Computed values

Within binary-encounter-Bethe (BEB) theory on G0W0 levels//ωB97X-D3(BJ), gaseous SiI2 (name: diiodosilylene) (remark: not checked against measurements) is found to have an electron-impact ionization rate coefficient (Maxwellian electrons, kT = 2 eV) of 9.5e-16 m³/s, an electron-impact ionization rate coefficient (Maxwellian electrons, kT = 3 eV) of 6.5e-15 m³/s, an electron-impact ionization rate coefficient (Maxwellian electrons, kT = 5 eV) of 3.5e-14 m³/s and an electron-impact ionization rate coefficient (Maxwellian electrons, kT = 10 eV) of 1.4e-13 m³/s. Within rev-vdW-DF2//r2SCAN+rVV10, the etch step (*NH)2(*O)SiF + HF(g) + H2O(g) → (*NH)2SiF2 + *OH + H2O(g) (HF breaking the Si-O back bond, with H2O as the proton's relay) on amorphous Si2N2O with 1.7 NH2, 3.4 OH and 3.4 NH per nm² (at the Si that starts bonded to F at 1.59, O at 1.64, N at 1.69 and N at 1.71 Å, whose 1.64 Å bond breaks, 1.18 nm² cell) (remark: r2SCAN+rVV10 missed its lab check on barriers; a lower path may exist; a proton is already shared or passed in the adsorbed state; its edge-sharing tetrahedra may be unusually reactive; one patch of a glass that a learned potential made; one site of one small amorphous model; the surface is metastable, as it has a lower form) is found to have an activation barrier (from the adsorbed state) of 2.26 eV. the aqueous cleavage of the Ge-Ge bond of Ge(OH)-Ge at a corner of a ten-atom cage cut from germanium and capped with H, as on a (111) face (a cluster model of germanium) by HF (3 additional explicit water molecules, 1 M etchant, associative mechanism) was studied in ωB97M-V/SMD//B3LYP-D4 (remark: this method missed its lab check; no saddle was found, so a constrained structure stands in for it), where its Gibbs energy of the second transition state relative to the separated reactants (Ge-Ge breaks, 25 °C) equals 130.1 kJ/mol. The band of the wag of NH2 bonded to Si (mixed with the motion of the slab's own bonds; 6 modes per cell) on β-Si₃N₄(101̄0) with 4.5 NH₂/nm² and 4.5 NH/nm² (1.3 nm² per periodic cell) was studied in GGA-PBEsol (remark: not checked against measurements; less sure, as it couples to atoms that were held), where its infrared intensity (per cell, field normal to the surface) equals 190 km/mol. Within rev-vdW-DF2, Pt(CH₂CHCH₂)₂(ads) → Pt(CH₂CHCH₂)(CH₂CHCH)(ads) + H(ads) on Si-terminated PtSi(011), axes b < a < c, at an Si precoverage of 15.8 nm⁻² (slab cell with a surface area of 1.58 nm²) (remark: this method missed its lab check on clean surfaces' barriers; the surface itself rearranges; the layer rearranges into a higher form than its reference, and a lower one may exist; the search may have missed a lower arrangement of the layer; it binds differently on the clean surface) is found to have an energy of the transition state less that on the clean surface, both relative to the gas of 1.40 eV. N on P's site next to a vacancy of Ga in zinc-blende GaP (F-43m) (charge -3, C3v symmetry, atom: the defect's N, with 3 Ga as neighbours) was studied in r²SCAN, where its single-atom (Einstein) wavenumber (stiffest axis, with all other atoms held) equals 617 cm-1, its single-atom (Einstein) wavenumber (middle axis, with all other atoms held) equals 617 cm-1 and its single-atom (Einstein) wavenumber (softest axis, with all other atoms held) equals 264 cm-1. Within r²SCAN, interstitial Ag in alpha-Ga2O3 (R-3c) (remark: the spin is unsure; a lower state may be missing; the guest may have taken a host atom's site) is found to have a unpaired electrons (charge +5) of 0.0. A surface O atom (bonded to H and Zn, and to Sn of the adsorbate; donating an H bond to O; 0.5 Å above the adsorbate-free surface's top heavy atom) beside the adsorbed product of the step O-Sn(NMe2)3* + H2O → O-Sn(NMe2)2(OH)* + HNMe2 (earlier: Sn(NMe2)4 binds at O-H and loses NMe2 as HNMe2) on (0001) face of wurtzite-structure ZnO after hydroxylation, carrying 5.6 OH bridges per nm² (coverage = 0.92/nm2) was studied in r2SCAN on r2SCAN+rVV10 geometries (remark: the slab has an unscreened polarization field; the product may have lower forms), where its Bader charge of O (ground state) equals -1.32 e and its Bader charge of O (with the core hole, counting its charge) equals -0.84 e.